Simulation summary

Task: estimate the MACE-MPA-0 (machine-learned potential) result for Sn substituting for Ga (10-fold site) in Sc3Cu2Ga3 [Cmcm] (1 in 18).
Answer: substitutional energy 0.37 eV

Q: What does LDA give for SiCN₂ [Pmn2₁] (remark: doubtful: it includes the strain energy of another functional's geometry)?
A: The E_mix (ref. CN and SiN, both Pnnm) is 245.3 meV atom⁻¹.

Q: What does r²SCAN give for Pb substituting for Nb (5-fold site) in gamma-Nb4N3 [I4/mmm] (1 in 20)?
A: The substitutional energy is 5.57 eV.

Q: What does MACE-MPA-0 (machine-learned potential) give for WIr3 [Pm-3m]?
A: The ΔEf is -0.29 eV per atom.

Q: What does PBEsol give for FeSbO4 [Cmmm] (remark: doubtful: it relaxed to a cell whose proportions differ from the given one's by over 8%)?
A: The incompressibility is 177 GPa.

Q: What does HSE06 give for neutral interstitial Cd in Cs₂KCdF₆ [C2/m] (simulation box of 30 atoms) (remark: doubtful: a missing or small moment may come from starting with too little spin, or none)?
A: The DOS near EF (about ±0.4 eV) is 0.348 states/eV per atom.

Task: estimate the PBEsol result for Mg substituting for Sc in LaLuSc2O6 [Imm2] (1 in 6) (remark: doubtful: the moment doesn't fit the electron count, so bands are partly filled on this k-mesh).
Answer: total spin moment per cell 0.706 μ_B and maximum spin magnetic moment on a single atom 0.138 μ_B

Q: What does HSE06 give for Ni replacing Mg (site 1 of 2) in clinopyroxene magnesium metagermanate (1 out of 8)?
A: The substitutional energy is 2.84 eV.

Q: What does PBEsol give for SrAgO₂ [P4/mmm] (remark: doubtful: it relaxed to a cell whose proportions differ from the given one's by over 8%)?
A: The incompressibility is 106 GPa.

Q: What does HSE06 give for the (1 1 0) facet of TiV₂Mo [Fm3̄m] (film thickness 4.3 Å) (remark: doubtful: it includes the strain energy of another functional's geometry)?
A: The surface energy is 2.39 J/m2.

Task: estimate the r²SCAN+D3(BJ) result for the (1 1 0) facet of Ag₄SnSb [P4/mmm] (film thickness 5.2 Å) (remark: doubtful: the average over energy may be far from the value at the Fermi level itself, and can even change the other way).
Answer: DOS near EF (about ±0.2 eV) 0.400 states/eV per atom

Task: estimate the r²SCAN result for Ti₄PdZn [P4/mmm].
Answer: unit-cell edge length a 3.063 Å, unit-cell edge length c 10.22 Å, mass density 6.289 g/cm^3, average nearest-neighbor distance ⟨dNN⟩ 2.739 Å and average distance d_avg from Pd to the 12 nearest atoms 2.848 Å

Q: What does PBEsol give for the (112̄0) facet of NiCuF₆ [R3̄] (film thickness 7.3 Å) (remark: doubtful)?
A: The surface energy is 0.71 J/m2.

Task: estimate the r²SCAN result for the (110) surface of RhNi4 [I4/mmm] (3.6 Å film).
Answer: DOS near EF (about ±0.2 eV) 1.226 states/eV per atom, electron spin polarization in an energy window around EF -78.10 % and maximum spin magnetic moment on a single atom 1.210 μ_B

Q: What does r²SCAN+D3(BJ) give for the (0 1 0) facet of CdSnZnO₃ [P2₁/m] (film thickness 4.4 Å)?
A: The surface energy is 0.75 J/m2.

Task: estimate the r²SCAN result for the (1 1 0) facet of Sc₃Pd₂Cu [P4/mmm] (film thickness 9.2 Å).
Answer: average nearest-neighbor distance ⟨dNN⟩ 2.695 Å, slab thickness between the outermost nuclei 7.043 Å and minimum nearest-neighbour distance 2.637 Å

Task: estimate the r²SCAN result for the (11-20) surface of WRuNiSi3 [R3m] (5.8 Å film).
Answer: average nearest-neighbor distance ⟨dNN⟩ 2.318 Å, slab thickness between the outermost nuclei 3.940 Å and minimum nearest-neighbour distance 2.198 Å

Q: What does HSE06 give for Ba substituting for Sr in Sr2MgAg [Fm-3m] (1 in 16) (remark: doubtful: it includes the strain energy of another functional's geometry)?
A: The substitutional energy is -0.01 eV.

Task: estimate the HISS result for TiTaIr₂ [P4/mmm].
Answer: DOS near EF (about ±0.4 eV) 0.201 states/eV per atom

Task: estimate the PBEsol result for Ca3Cu3P2Sb [P-62m].
Answer: average volume per atom 18.2 Å3/atom

Task: estimate the SG4 result for Ni replacing Pd (next to 4 Hf and 8 Pd) in ScHfPd₆ [P4/mmm] (1 out of 24) (remark: doubtful: the average over energy may be far from the value at the Fermi level itself, and can even change the other way).
Answer: DOS near EF (about ±0.4 eV) 0.437 states/eV per atom

Q: What does MACE-MPA-0 (machine-learned potential) give for ordered PbS₀.₂₅Te₀.₁₂₅Se₀.₆₂₅ [I4/mmm]?
A: The average volume per atom is 30.2 Å3/atom.

Task: estimate the r²SCAN result for Ta4Pd [Fmmm].
Answer: average volume per atom 17.3 Å3/atom

Task: estimate the LDA+U result for an atomically thin sheet of vanadium oxymonochloride (VOCl) [Pmmn] (2 monolayers).
Answer: maximum spin magnetic moment on a single atom 1.856 μ_B

Task: estimate the PBEsol+SOC result for Mo replacing Ti in LiNbO3-type magnesium titanium trioxide [R3c] (1 out of 8).
Answer: total spin moment per cell 1.993 μ_B, maximum spin magnetic moment on a single atom 1.420 μ_B and largest absolute orbital contribution to an atom's magnetic moment 0.128 μ_B

As measured, bulk In0.5Ga0.5P (alloy, F-43m) has a band gap of 1.85 eV (direct).
Task: estimate the HSE06 result for the (112̄0) facet of ordered In₀.₅Ga₀.₅P [R3̄m] (film thickness 6.0 Å).
Answer: theoretical band gap Eg 0.59 eV

Task: estimate the MACE-MPA-0 (machine-learned potential) result for the (112̄0) facet of Ir₃Co [P6̄m2] (film thickness 5.4 Å).
Answer: surface energy 2.73 J/m2

Task: estimate the HSE06 result for the (10-10) surface of NaClF2 [R-3m] (7.5 Å film).
Answer: theoretical direct band gap 3.693 eV

Q: What does PBEsol give for a neutral Li interstitial in RbHgTlCl₆ [P312] (simulation box of 27 atoms) (remark: doubtful: the moment doesn't fit the electron count, so bands are partly filled on this k-mesh)?
A: The theoretical largest energy gap near the Fermi level is 1.762 eV and the theoretical HOMO-LUMO energy gap ΔEHL is 0.000 eV.

Task: estimate the SevenNet-0 (machine-learned potential) result for CaRu₂SO₅ [Cm].
Answer: Debye temperature from elastic constants 323.1 K

Q: What does MACE-MPA-0 (machine-learned potential) give for Zn replacing In in In₂GaAsSb₂ [I4̄m2] (1 out of 10)?
A: The substitutional energy is 0.03 eV.

Task: estimate the r²SCAN+SOC result for the (0 0 1) facet of ScNbGe [P4/nmm] (film thickness 22.1 Å).
Answer: work function 2.60 eV